Calculated properties

## monoclinic CuAgO2 (C2/m), (001)-plane biaxial strain: -3%
PBE+rVV10L results
D(E) averaged from about 0.2 eV below to about 0.2 eV above E_F: 0.337 states/eV per atom
⟨v_F⟩: 2.094 10⁵ m/s
energy difference ΔE with respect to the unstrained lattice: 10.05 meV atom⁻¹
mean biaxial stress (tension positive): -4.129 GPa

## ScGaAlN3 (Imm2), on the lattice of ScInAlN3
PBEsol results
nearest-neighbor distance averaged over all atoms: 2.132 angstrom
average nearest-neighbor distance at the 6-coordinate Ga site: 2.215 angstrom

## monoclinic Al5CuPt2IrCo (Pm)
revTPSS results
computed energy gap: 0.00 eV

## cubic PtMn2In6O8 (Fm-3m)
PBE+U results
V/N: 16.2 Å^3/atom